DFT results

C₂₄H₂₄BN [I-42m, No. 121] by r2SCAN+rVV10 → mean Bader charge (C) -0.15 e, mean Bader charge (H) 0.12 e, mean Bader charge (B) 1.99 e, mean Bader charge (N) -1.14 e
CdHgLi₂I₆ [R3, No. 146] by r2SCAN+rVV10 → volume 33.3 Å³/atom